When an O atom (bonded to 2 In and 1 Ga; 2.43 Å from the defect) at an O vacancy (charge +2; the missing O was bonded to 4 In; nearest metals In at 1.8 Å, In at 2.3 Å, In at 2.5 Å, In at 2.8 Å and Ga at 3.5 Å) in amorphous In-Ga oxide (In:Ga = 2:1) is calculated with r²SCAN (remark: such values missed their lab check; a learned potential made the glass; includes a lasting rearrangement of the glass), the ¹⁷O quadrupolar coupling constant C_Q is 4.40 MHz and the EFG asymmetry parameter η is 0.16.
We ran r²SCAN on an O atom (bonded to 4 Zn; 2.88 Å from the defect) at interstitial H (charge -1; as H on metal; nearest metals Zn at 1.7 Å, In at 1.9 Å, Zn at 2.2 Å, In at 2.5 Å and Zn at 2.9 Å) in amorphous In-Zn oxide (In:Zn = 1:3) (remark: such values missed their lab check; a learned potential made the glass; usually not the lowest form at this charge) and found that its ¹⁷O quadrupolar coupling constant C_Q is -2.60 MHz and its EFG asymmetry parameter η is 0.79.
We ran r²SCAN on an O atom (bonded to 2 In and 1 Ga; 3.16 Å from the defect) at interstitial H (charge -1; as a hydroxyl; nearest metals Zn at 2.6 Å, Zn at 2.7 Å, In at 3.0 Å, Ga at 3.5 Å and In at 3.8 Å) in low-density non-crystalline InGaZnO₄ (mass density 4.75 g/cm³) (remark: such values missed their lab check; a learned potential made the glass; the structure isn't a minimum in HSE06; metals trap two of the electrons, and in HSE06 such forms are almost never as stable as charge +1; includes a lasting rearrangement of the glass) and found that its ¹⁷O quadrupolar coupling constant C_Q is 4.86 MHz and its EFG asymmetry parameter η is 0.27.
When an O atom (bonded to 4 In; 3.62 Å from the defect) at an O vacancy holding one H (charge -1; as H on metal; the missing O was bonded to 4 In; nearest metals In at 1.7 Å, In at 2.3 Å, In at 2.4 Å, In at 2.7 Å and In at 3.2 Å) in amorphous In-Ga oxide (In:Ga = 3:1) is calculated with LAK on r2SCAN geometries (remark: such values missed their lab check; a learned potential made the glass; it may ionize in a larger cell; metals trap two of the electrons, and in HSE06 such forms are almost never as stable as charge +1), the ¹⁷O quadrupolar coupling constant C_Q is 2.56 MHz.
We ran LAK on r2SCAN geometries on an O atom (bonded to 1 Ga and 3 Zn; 3.71 Å from the defect) at an O vacancy holding two H (charge 0; as two H on metals; the missing O was bonded to 2 Ga and 1 Zn; nearest metals Ga at 1.7 Å, Ga at 2.0 Å, Zn at 2.4 Å, Zn at 3.0 Å and Zn at 3.3 Å) in a-Ga-Zn-O (cation ratio Ga:Zn = 1:1) (remark: such values missed their lab check; a learned potential made the glass) and found that its ¹⁷O quadrupolar coupling constant C_Q is -2.94 MHz.
We ran LAK on r2SCAN geometries on an O atom (bonded to 2 In and 1 Ga at 1.82 to 2.33 Å) in amorphous In-Ga-Zn oxide (In:Ga:Zn = 3:2:1) (defect-free, quenched sample 5) (remark: such values missed their lab check; a learned potential made the glass) and found that its ¹⁷O quadrupolar coupling constant C_Q is 5.09 MHz.
We ran HSE06 on r2SCAN geometries on an O atom (neighbours Ga at 1.94 Å (which has 5 O), In at 2.07 Å (6 O), In at 2.16 Å (6 O); 3.02 Å from the defect) at interstitial H (charge -1; as H on metal; nearest metals In at 1.8 Å, Ga at 1.9 Å, In at 2.5 Å, Zn at 2.6 Å and In at 3.2 Å) in a-InGaZnO (In:Ga:Zn = 2:3:1) (remark: such values missed their lab check; a learned potential made the glass; usually not the lowest form at this charge) and found that its ¹⁷O quadrupolar coupling constant C_Q is 2.93 MHz and its EFG asymmetry parameter η is 0.55.
We ran HSE06 on r2SCAN geometries on an O atom (bonded to 1 In and 2 Zn; 3.49 Å from the defect) at an O vacancy (charge +2; the missing O was bonded to 2 In and 2 Zn; nearest metals Zn at 2.2 Å, Zn at 2.7 Å, In at 2.8 Å, In at 3.0 Å and Zn at 3.1 Å) in amorphous In-Zn oxide (In:Zn = 1:2) (remark: such values missed their lab check; a learned potential made the glass) and found that its ¹⁷O quadrupolar coupling constant C_Q is 2.94 MHz.
When an O atom (bonded to 2 Ga and 1 Zn at 1.82 to 1.98 Å) (the lower in coupling of 2 such) in a-Ga-Zn-O (cation ratio Ga:Zn = 2:1) (sample 8, generated by quenching, no defect introduced) is calculated with r2SCAN with semicore states (remark: such values missed their lab check; a learned potential made the glass), the ¹⁷O quadrupolar coupling constant C_Q is 5.29 MHz.
When an O atom (bonded to 1 In and 2 Ga; 3.59 Å from the defect) at interstitial H (charge -1; as a hydroxyl; nearest metals Ga at 2.2 Å, Ga at 2.3 Å, In at 2.7 Å, Ga at 3.3 Å and Ga at 3.6 Å) in a-In-Ga-O (cation ratio In:Ga = 1:5) is calculated with r²SCAN (remark: such values missed their lab check; a learned potential made the glass; the structure isn't a minimum in HSE06; it may ionize in a larger cell; metals trap two of the electrons, and in HSE06 such forms are almost never as stable as charge +1), the ¹⁷O quadrupolar coupling constant C_Q is 5.32 MHz and the EFG asymmetry parameter η is 0.48.
We ran r²SCAN on an O atom (bonded to 4 Zn; 3.26 Å from the defect) at an O vacancy (charge 0; the missing O was bonded to 2 In and 2 Zn; nearest metals In at 1.2 Å, Zn at 2.0 Å, In at 2.5 Å, Zn at 2.7 Å and Zn at 3.6 Å) in a-In-Zn-O (cation ratio In:Zn = 1:5) (remark: such values missed their lab check; a learned potential made the glass) and found that its ¹⁷O quadrupolar coupling constant C_Q is 1.74 MHz and its EFG asymmetry parameter η is 0.43.
When an O atom (bonded to 2 Ga; to 3 Ga without the defect; 2.41 Å from the defect) at an O vacancy (charge +2; the missing O was bonded to 3 Ga; nearest metals Ga at 1.4 Å, Ga at 2.0 Å, Ga at 2.3 Å, Ga at 2.7 Å and Ga at 3.3 Å) in amorphous Ga2O3 is calculated with LAK on r2SCAN geometries (remark: such values missed their lab check; a learned potential made the glass), the ¹⁷O quadrupolar coupling constant C_Q is -5.07 MHz.